| compound | symmetry | system | method | work function [eV] |
|---|---|---|---|---|
| CHfNTi(110) slab | P4/mmm | t_film = 8.9 Å | WC | 3.2 |
| BiSe₄Ta | - | two-dimensional crystal | RPBE | 5.3 |
| TiAu2 | I4/mmm | (001) surface, 12.7 Å film | DFT-PBEsol | 5.2 |
| CoCu | P2/m | (001) surface, 18.2 Å film | WC | 5.0 |